Computed values

At the r²SCAN level, the Ta-H pair (Ta on Cu's site and interstitial H) in Cu (space group Fm-3m) (108-site supercell, 3.21 Å apart, sharing 3 host neighbours, H beside 6 Cu) (remark: not checked against measurements) shows a binding energy Eb (positive values indicate an attractive interaction) of -0.151 eV. According to r2SCAN+rVV10, Hf(OiPr)4 adsorbed on bare Cu2O(111) (coverage 0.81 per nm², intact) has a net charge of the adsorbed species by Bader partitioning of 0.03 e and a VL shift upon adsorption of -0.73 eV. According to HSE06 on r2SCAN geometries, an In atom (neighbours O at 2.04, 2.05, 2.20, 2.24 and 2.34 Å; nearest metal In at 3.21 Å; 2.52 Å from the defect) at an O vacancy (charge +2; the missing O was bonded to 2 In and 2 Zn; nearest metals Zn at 2.5 Å, Zn at 2.5 Å, In at 2.5 Å, In at 3.0 Å and Zn at 3.1 Å) in amorphous In-Ga-Zn oxide (In:Ga:Zn = 2:1:3) (remark: such values missed their lab check, which had only other elements; a learned potential made the glass) has a ¹¹⁵In C_Q of -418 MHz and a quadrupolar asymmetry of 0.44. At the optB88-vdW//r2SCAN+rVV10 level, the reaction [I]* + HfCp(NMe2)3 → NMe2* + [I]Hf(C5H5)(NMe2)2 (HfCp(NMe2)3 = (cyclopentadienyl)tris(dimethylamido)hafnium) at a full inhibitor layer of iodoethane (bound by EtI → C2H5* + I*; 1.7 per nm²) on amorphous HfO2 surface with an OH density of 6.7 nm⁻² (1.19 nm² cell) (remark: not checked against measurements; from a constrained structure, not a true saddle; one patch of a glass that a learned potential made) shows a transition-state energy referenced to the reactants at infinite separation of -0.01 eV and an activation energy from the adsorbed state of 1.27 eV. At the B2GP-PLYP-D3(BJ)//ωB97X-D3(BJ) level, the gas-phase dissociative ionization e⁻ + Ru(chd) → Ru⁺ + chd + 2 e⁻ (chd: 1,3-cyclohexadiene) (remark: not checked against measurements; an atom's spin-orbit lowering may be too small) shows a 0 K thermochemical limit for the reaction of 9.78 eV. At the scalar-relativistic MP2 level, the P–V pair (neutral atoms, isolated) (lowest electronic state found, head-on collision, by centre-of-mass energy) (remark: not checked against measurements) shows a r_min(E = 1 eV) of 1.606 Å, a r_min(E = 3 eV) of 1.540 Å, a r_min(E = 10 eV) of 1.384 Å, a r_min(E = 100 eV) of 0.914 Å, a r_min(E = 300 eV) of 0.688 Å and a r_min(E = 1000 eV) of 0.450 Å. At the r2SCAN on HSE06 geometries level, the C_O-Sn_Si associate in alpha-quartz silicon dioxide (charge -1, spin 1/2, about C1 symmetry, nucleus: Si with 3 O at 1.62 to 1.65 Å and 1 C at 1.78 Å, 1.78 Å from the atom with the most spin) shows a ∫(ρ↑ − ρ↓) dV over the atom's Voronoi cell of 0.035 electrons. At the LAK on r2SCAN geometries level, an O atom (bonded to 1 In and 2 Zn; to 1 In and 3 Zn without the defect; 2.29 Å from the defect) at interstitial H (charge -1; as a hydroxyl; nearest metals Zn at 2.4 Å, Zn at 2.5 Å, In at 2.5 Å, Zn at 2.5 Å and In at 2.9 Å) in amorphous In-Ga-Zn-O (In:Ga:Zn = 5:1:6) (remark: such values missed their lab check; a learned potential made the glass; metals trap two of the electrons, and in HSE06 such forms are almost never as stable as charge +1; includes a lasting rearrangement of the glass) shows a ¹⁷O quadrupole coupling constant (C_Q) of 3.29 MHz. According to LC-ωPBE-D3(BJ)/SMD//B3LYP-D4, acid hydrolysis of the Si-O bond in SiF3-OB(OH)2 (a borosilicate glass cluster model) with H3O⁺ in aqueous solution (3 further explicit waters, etchant at 1 mol/L, an alternative to the lowest path found, associative path) (remark: this method missed its lab check; rough, as a constrained structure stands in for a saddle; probably too high, as the hydronium must stay beside the bond) has an activation free energy at 25 °C (largest rise from the reactants or any earlier minimum) of 75.7 kJ mol⁻¹. At the r²SCAN level, the asymmetric 50.1° grain boundary (2 -3 0)/(-2 8 -7) (Σ39) in fcc Rh shows an excess volume per unit interface area of 0.33 Å and a minimum Rh-Rh distance of 2.45 Å. At the GGA-PBEsol level, the band of the bend of SiH bonded to Cl and two Si (the higher in wavenumber of 2 such; one mode per cell) at the reacting site before the step Cl* + H* → HCl(g) (with both atoms from the first of two neighbouring top atoms that aren't dimerised (SiH-Cl and SiH-H); each site atom also has an outer H) on otherwise H-passivated Si(001)-(2×1) surface (2.4 nm² cell) (remark: not checked against measurements; rough, from few k-points) shows an integrated IR absorption intensity per cell, summed over both in-plane polarisations of 2.6 km/mol. According to r²SCAN, an O atom (bonded to 1 In and 3 Ga at 1.87 to 2.60 Å) in amorphous In-Ga-Zn oxide (In:Ga:Zn = 1:2:1) (defect-free, quenched sample 2) (remark: such values missed their lab check; a learned potential made the glass) has a ¹⁷O quadrupole coupling constant (C_Q) of 5.10 MHz and a quadrupolar asymmetry of 0.04.